Computed values

Task: estimate the AM05 result for RuFeSi<sub>4</sub> in P4/mmm.
Answer: density of states within about 0.2 eV of the Fermi energy 0.568 states/eV per atom

Task: estimate the DFT-PBEsol result for LaYTe<sub>6</sub> in Amm2 (+1% equibiaxial strain in (001)) (remark: doubtful).
Answer: density of states within about 0.2 eV of the Fermi energy 0.281 states/eV per atom

Task: estimate the LAK result for HfZrN<sub>2</sub> in P-3m1 (remark: doubtful).
Answer: density of states within about 0.2 eV of the Fermi energy 0.274 states/eV per atom

Task: estimate the optB88-vdW result for WAg in Cmmm (remark: doubtful).
Answer: density of states within about 0.2 eV of the Fermi energy 0.657 states/eV per atom and ⟨v<sub>F</sub>⟩ 5.717 10⁵ m/s

Q: What does DFT-r2SCAN give for V<sub>2</sub>O in C222?
A: The density of states within about 0.2 eV of the Fermi energy is 0.792 states/eV per atom and the ⟨v<sub>F</sub>⟩ is 1.968 10⁵ m/s.

Task: estimate the DFT-PBE result for V<sub>2</sub>CO in R-3m ((0001)-plane biaxial strain: -4.5%, cell clamped out of plane).
Answer: density of states within about 0.2 eV of the Fermi energy 0.535 states/eV per atom, ⟨v<sub>F</sub>⟩ 4.070 10⁵ m/s, strain energy 78.24 meV per atom and average of the two in-plane principal stresses (tension taken as positive) -32.90 GPa

Q: What does DFT-PBE give for GeAs<sub>2</sub>S<sub>2</sub>Te<sub>2</sub> in I-4m2?
A: The density of states within about 0.2 eV of the Fermi energy is 0.300 states/eV per atom.

Experimentally, La2CoO4 (phase not stated) has an ordered moment of 2.9 μB (single crystal, for Co, same in both magnetic phases, not corrected for zero-point reduction, neutron diffraction).
Q: What does DFT-PBE give for tetragonal La<sub>2</sub>CoO<sub>4</sub> in I4/mmm?
A: The density of states within about 0.2 eV of the Fermi energy is 0.390 states/eV per atom, the spin polarisation near the Fermi level is -64.23 % and the highest spin moment of any atom is 1.453 μ_B.